Computed values

When an O vacancy with one H inside, in amorphous GaZnO (cation ratio Ga:Zn = 2:1) is calculated with DD-PBE0 (remark: a learned potential made the glass; not checked against measurements; leaves out levels buried in the valence band; some of its traps are shallow in r2SCAN, and may ionise in a larger cell), the standard deviation among sites of the filled Kohn-Sham defect level, charge state -1 is 0.39 eV.